DFT (LDA) predicts that cadmium thiogallate (CdGa2S4) (Fd-3m) has an elastic constant C44 of 50.85 GPa and a Poisson's ratio (Hill average) of 0.351.
DFT (LDA) predicts that SnGe (Fm-3m) has an elastic constant C44 of 8.82 GPa, a Poisson's ratio (Hill average) of 0.358, a longitudinal speed of sound in a polycrystal of 3.771 km/s, a transverse speed of sound in a polycrystal of 1.774 km/s and an elastic Debye temperature of 210.6 K.